Computed values

* ScHf$_2$Zr$_3$N$_6$ [#12]: DFT-r2SCAN formation energy -2.00 eV atom⁻¹
* Zr$_5$Te$_2$S$_2$ [#12]: SCAN+rVV10 (remark: doubtful: it includes the strain energy of another functional's geometry) formation energy -1.23 eV atom⁻¹
* Fr4Mg2Se3S [Cm]: DFT-HSE06 formation energy -1.32 eV atom⁻¹
* MgZn$_3$Se$_2$Te$_2$ [#35]: PET-OMat-S (machine-learned potential) formation energy -0.68 eV atom⁻¹
* Sc2InAlN4 [P4/mmm]: DFT-PBEsol formation energy -1.20 eV atom⁻¹
* Co$_6$Ga$_5$Al [#65]: DFT-r2SCAN formation energy -0.24 eV atom⁻¹
* Sr$_8$Te$_3$SeH$_8$ [#12]: DFT-HSE06 formation energy -1.15 eV atom⁻¹
* Zr$_4$Si$_5$Ge$_3$ [#8]: r2SCAN+SOC formation energy -0.64 eV atom⁻¹
* B-type Y$_2$O$_3$: DFT-r2SCAN formation energy -3.85 eV atom⁻¹ [lab value: Y2O3 (Ia-3): formation enthalpy -1906.7 kJ/mol]
* MnCuGa [#187]: DFT-r2SCAN (remark: doubtful: it includes the strain energy of another functional's geometry) formation energy -0.15 eV atom⁻¹
* FeRh$_2$Ge [#139]: DFT-PBEsol formation energy -0.33 eV atom⁻¹
* CoNi$_3$Cu$_2$ [#164]: DFT-HSE06 (remark: doubtful: it includes the strain energy of another functional's geometry) formation energy 0.01 eV atom⁻¹
* Co$_3$Ni$_2$ [#166]: N12 (remark: doubtful: it includes the strain energy of another functional's geometry) formation energy 0.01 eV atom⁻¹
* CrRu$_2$ [#12]: DFT-r2SCAN formation energy 0.15 eV atom⁻¹
* chalcopyrite CdSiAs$_2$: r2SCAN+D4 (remark: doubtful: it includes the strain energy of another functional's geometry) formation energy -0.19 eV atom⁻¹ [lab value: formation enthalpy -74.5 kJ/mol]
* GaAl$_3$PSb$_3$ [#160]: PET-OMat-S (machine-learned potential) formation energy -0.17 eV atom⁻¹
* AuBiTe3 [Cmc21]: DFT-r2SCAN formation energy -0.08 eV atom⁻¹
* BaIrO$_3$ [#15]: SOGGA (remark: doubtful: it includes the strain energy of another functional's geometry) formation energy -1.64 eV atom⁻¹
* La$_3$PdSn$_3$Ge$_2$ [#189]: DFT-r2SCAN formation energy -0.80 eV atom⁻¹
* BaSr$_3$Zr$_2$S$_4$Te$_4$ [#38]: DFT-HSE06 formation energy -1.84 eV atom⁻¹
* Pd$_6$Ag$_5$Bi [#65]: PET-OMat-S (machine-learned potential) formation energy -0.12 eV atom⁻¹
* WReS$_4$ [#2], two-dimensional crystal, 1 layer: TM (remark: doubtful: it includes the strain energy of another functional's geometry) formation energy -0.63 eV atom⁻¹
* Ga6Al2P4Sb3As [Cm]: PET-OMat-S (machine-learned potential) formation energy -0.29 eV atom⁻¹
* AuBa2N2 [C2/c, monoclinic]: r2SCAN+D4 formation energy -0.71 eV atom⁻¹
* Pd$_4$P [#88]: r2SCAN+SOC (remark: doubtful: it includes the strain energy of another functional's geometry) formation energy -0.41 eV atom⁻¹
* VCrGe2O8 [Imm2]: TM (remark: doubtful: it includes the strain energy of another functional's geometry) formation energy -1.99 eV atom⁻¹
* Ag2Cu3 [I4/mmm]: DFT-r2SCAN formation energy 0.07 eV atom⁻¹
* Cs2Pb2I3Br3 [Pmc21]: DFT-HSE06 formation energy -1.33 eV atom⁻¹
* ScSiSe$_3$ [#148]: MACE-MPA-0+D3(BJ) (machine-learned potential) formation energy -1.11 eV atom⁻¹
* In$_6$Al$_3$GaP$_4$As$_6$ [#6]: DFT-PBEsol formation energy -0.26 eV atom⁻¹
* TaW2Sn [Ama2]: r2SCAN-L formation energy 0.19 eV atom⁻¹
* Sr$_2$Ca$_2$Mg [#139]: DFT-HSE06 (remark: doubtful: it includes the strain energy of another functional's geometry) formation energy -0.01 eV atom⁻¹